[LAK on r2SCAN geometries] amorphous InGaZnO4 with a low mass density of 5.53 g cm⁻³, O atom (bonded to 2 In, 1 Ga and 1 Zn; 3.24 Å from the defect) at interstitial H (charge -1; as a hydroxyl; nearest metals Zn at 2.5 Å, Zn at 2.5 Å, In at 2.6 Å, Ga at 2.7 Å and Ga at 2.9 Å) (remark: such values missed their lab check; a learned potential made the glass; metals trap two of the electrons, and in HSE06 such forms are almost never as stable as charge +1): oxygen-17 quadrupolar coupling C_Q = 2.54 MHz